trigonal TiCoSi (P31m, No. 157), substitutional Rh on the Ti site, 1 out of 9
functional: HISS
D(E) averaged from about 0.4 eV below to about 0.4 eV above E_F: 0.249 states/eV per atom

tetragonal ordered Sr0.8Ca0.2Te (I4/mmm, No. 139)
functional: HSE06
theoretical energy band gap: 2.43 eV

monoclinic SbSe (C2/m, No. 12), neutral Se interstitial, supercell of 36 atoms
functional: HSEsol
theoretical gap between the highest occupied and lowest unoccupied levels: 0.055 eV

rhombohedral MgPb3S2Se2 (R3m, No. 160), (11-20) slab, 8.2 Å slab
functional: HISS+SOC
conduction band minimum below the vacuum level: 3.52 eV

rhombohedral LiNi2IO6 (R3, No. 146), neutral I antisite on the Li site, supercell of 40 atoms
functional: PBEsol+DMFT
largest long-lived d-shell local moment in the paramagnetic state: 1.810 μ_B
largest equal-time local magnetic moment of any d shell: 1.892 μ_B

tetragonal ZrTa2Al4 (I4/mmm, No. 139), (1 0 1) slab, 12.6 Å slab
functional: PBEsol
E_surf: 2.10 J m-2

triclinic Sr2MgMoO6 (P-1, No. 2), substitutional P on the O site (site 1 of 3), 1 out of 18
functional: HISS
theoretical gap between the highest occupied and lowest unoccupied levels: 1.694 eV
total magnetization of the cell: 1 μ_B
largest atomic spin magnetic moment: 0.497 μ_B

K2RuO2F4 (C2/m), neutral K vacancy, 36-atom cell
functional: r²SCAN+D3(BJ)
total magnetization of the cell: 1 μ_B
largest atomic spin magnetic moment: 0.184 μ_B

orthorhombic Au5Ag4In2 (Pbam, No. 55), (1 0 0) slab, 10.5 Å slab
functional: PBEsol
theoretical energy band gap: 0.00 eV

tetragonal CuHg2GaTe4 (I-42m, No. 121), substitutional Sb on the Te site, 1 out of 16
functional: HSE06
substitutional energy: 1.18 eV

CsH4AlO2F4 (C2/c), neutral H interstitial, 24-atom cell
functional: HSE06
theoretical width of the largest electronic gap close to E_F: 5.610 eV
theoretical gap between the highest occupied and lowest unoccupied levels: 5.610 eV
total magnetization of the cell: 1 μ_B

triclinic Bi3Sb3S4Te5 (P1, No. 1), freestanding sheet, layer count 2
functional: HSE06+D3
remark: doubtful
conduction band minimum below the vacuum level: 4.19 eV